Computed values

Calculations on CuInMo2O8 (space group C2/m) with the study of doping limits (r2SCAN, against HSE06's band edges) yield a p-type doping limit above the valence-band top of 0.05 eV and a n-type doping limit below the conduction-band bottom of 1.63 eV.
With r2SCAN+rVV10, we obtain for orthorhombic Rb7Al6Si6 (space group Fmmm) a net moment of 0.00 μB per atom.
Calculations on orthorhombic AcCdSbSe (space group Pmmn) with r2SCAN+rVV10 yield a shear modulus of 24 GPa and a Young's modulus of 62 GPa.
Calculations on the (100) surface of monoclinic SbAsO5 (space group C2) with HSE06, with the vacuum from r2SCAN+rVV10 yield an electron affinity by HSE06 at the most stable face of 6.37 eV.
With DFT-HSE06, we obtain for In8Ga16PN23 (space group Pm) a volume of 12.9 Å³ per atom.
Calculations on the (111) surface of cubic Pa3Co20B6 (space group Fm-3m) with DFT-r2SCAN yield a surface energy of 2.03 J/m².
With r2SCAN+U, we obtain for orthorhombic Ti22Ta2O49 (space group Pmm2) a bulk modulus of 193 GPa.
Calculations on the (001) surface of tetragonal AgIn2SbTe2 (space group I-4m2) (atoms: as cut) with HSE06, as a correction to r2SCAN+rVV10 yield an ionisation energy by HSE06 of 4.00 eV and an electron affinity by HSE06 of 3.37 eV.
Calculations on orthorhombic Hf2Ni3Si4 (space group Cmce) with DFT-r2SCAN yield a net moment of 0.00 μB per atom.
With r2SCAN+rVV10, we obtain for Tl2Bi2SnO6 (space group P-3) an energy of formation of -1.28 eV per atom.
Calculations on rhombohedral Gd2Ir3Si (space group R-3m) with DFT-r2SCAN yield a largest atomic moment of 7.06 μB, a magnetisation of 1.58 T, a size of the spin polarisation at Fermi level of 3 % and a lead of parallel spins over the best other order of 9 meV per magnetic atom.
With r2SCAN+rVV10, we obtain for monoclinic Y3BiS6 (space group C2/m) a volume of 26.0 Å³ per atom.
With DFT-r2SCAN, we obtain for the (0001) surface of rhombohedral Hf3Hg2C2 (space group R-3m) (remark: on (0001), nearest to Hg) a barrier to splitting gaseous H2 in r2SCAN of 0.65 eV.
Calculations on orthorhombic Sr2Au2O7 (space group Imma) with DFT-r2SCAN yield a net moment of 0.00 μB per atom.
With DFT-r2SCAN, we obtain for trigonal Hf3IrPtCuInSnSb (space group P3m1) an energy of formation of -0.77 eV per atom.
With DFT-r2SCAN, we obtain for tetragonal Fe3Pt (space group P4/mbm) an energy of formation of -0.17 eV per atom.